DFT results

GGA-PBEsol predicts that HfIn2N3 (Immm) has a theoretical density of 9.606 g/cm³, a mean nearest-neighbour (NN) spacing of 2.269 Å, a unit-cell parameter a of 3.301 Å, a unit-cell parameter b of 4.608 Å, a c-axis lattice parameter of 10.23 Å and a mean interatomic distance between hafnium and its 6 nearest neighbouring atoms of 2.253 Å.

GGA-PBEsol predicts that rutile-type silica(100) surface (t_film = 18.9 Å) has a valence band maximum below the vacuum level of 8.49 eV. In experiments on SiO2 (amorphous), the ionisation energy is 9.4 eV.

PET-OMAD-S (machine-learned potential) gives ordered In₀.₇₅Ga₀.₂₅Sb (P4̄3m, cubic) a volume per atom of 33.0 Å3/atom.

GGA-PBE gives the (010) surface of GeSiO4 (Cmmm) (12.4 Å film) a γ_surf of 0.89 J/m².

GLLB-SC predicts that a sheet of HfZrTiSnS8 has an average electron effective mass of 0.44 m_e.

GGA-PBE gives a (001)-cut slab of Au-Cu-Fe-Bi compound AuCuFe₂Bi₂ (~8 Å thick) a WF of 3.82 eV.

r²SCAN predicts that ordered W₀.₂Mo₀.₈C(010) surface (Amm2, orthorhombic) (t_film = 21.7 Å) (remark: doubtful: it includes the strain energy of another functional's geometry) has a γ_surf of 3.63 J/m².

GGA-PBEsol gives neutral V_Ir in rutile-type iridium oxide (O-rich case, periodic cell with 24 atoms) an E_form of 0.30 eV.

GGA-PBEsol predicts that Ga substituting for Zn in wurtzite ZnS (P63mc) (5.56% Ga) (remark: doubtful: the moment doesn't fit the electron count, so bands are partly filled on this k-mesh) has a calculated width of the largest electronic gap close to EF of 1.767 eV and a calculated E_LUMO − E_HOMO of 0.000 eV. As measured, undoped ZnS (2H, P63mc) has a band gap of 3.91 eV (2 K, gap at Gamma).

GGA-PBEsol predicts that neutral v_V in V-Zn compound VZn₃ (Pm3̄m, cubic) (32-atom host supercell) has an average displacement of first-nearest-neighbor atoms away from the defect site of -0.044 Å and a max. displacement of host atoms of 0.044 Å.

SevenNet-l3i5 (machine-learned potential) predicts that Cr₃MoFeCoB₄ (Pm, monoclinic) has a volume per atom of 9.3 Å3/atom.

HSE06@PBE predicts that an ultrathin sheet of ordered SnS₁.₅Se₀.₅ (Cm, monoclinic) (2 ML) has a calculated min. direct gap of 1.835 eV.

r²SCAN predicts that the (001) surface plane of Mg-La-Ni compound Mg₂LaNi (Cmcm, orthorhombic) (t_film = 8.2 Å) has a WF of 3.20 eV.

MACE-MPA-0+D3(BJ) (machine-learned potential) predicts that neutral Liᵢ in ordered InAl₀.₅Ga₀.₅O₃ (R3, rhombohedral) (40-atom simulation cell, with respect to the elemental phases) has an E_form of -0.82 eV.

r²SCAN predicts that the (001) surface plane of Co-Fe compound CoFe (P2/c, monoclinic) (t_film = 8.0 Å) has a magnetic moment per atom of 2.37 Bohr magnetons per atom.

GGA-PBEsol predicts that rock-salt barium selenide(001) surface (t_film = 16.4 Å) has a valence band maximum below the vacuum level of 4.26 eV. In the lab, BaSe (cubic, Fm-3m) shows an ionisation energy of 4.7 eV (298 K, photoelectric threshold).

r²SCAN+D3(BJ) gives neutral V_Ag in proustite silver thioarsenite (28-atom simulation cell, with respect to the elemental phases) (remark: doubtful: it includes the strain energy of another functional's geometry) an E_form of 0.46 eV.

r²SCAN gives S_P (site 2 of 3) in Ga₂BP₃ (Cc, monoclinic) (site fraction 1/18) (remark: doubtful) a ΔE_sub of 0.77 eV.

DFT-LDA gives In₂AlAs₂Sb(010) surface (Imm2, orthorhombic) (t_film = 4.3 Å) a calculated bandgap of 0.95 eV.

GGA-PBE gives FeSi-type manganese monosilicide(001) surface (t_film = 9.0 Å) a WF of 4.27 eV.

BLYP gives O_N (next to 3 Al and 3 Y) in ordered YSc₀.₅Al₀.₅N₂ (R3̄m, rhombohedral) (site fraction 1/16) (remark: doubtful: it includes the strain energy of another functional's geometry) a ΔE_sub of -2.95 eV.

PBE+D3(BJ) gives an ultrathin sheet of ordered W₀.₅Mo₀.₅SeTe (Pmn2₁, orthorhombic) (1-layer-thick film) an energy of cleavage of 0.48 J/m².

GGA-PBEsol gives neutral V_Al (next to 8 Al and 4 Ti) in ordered TiW₀.₅Mo₀.₅Al₆ (I4/mmm, tetragonal) (32-atom host supercell) a DOS within ~0.4 eV of EF of 0.396 states/eV per atom.

GGA-PBE gives neutral Hᵢ in cadmium hafnate (CdHfO₃) (Cm, monoclinic) (30-atom host supercell) a max. displacement of host atoms of 0.719 Å.